* Al2GaIn2P5 (Cm): PBE mean distance between the phosphorus site and the 4 closest atoms 2.462 angstrom
* PtZrP2Cl2 (P2/m): PBE mean distance between the phosphorus site and the 4 closest atoms 2.551 angstrom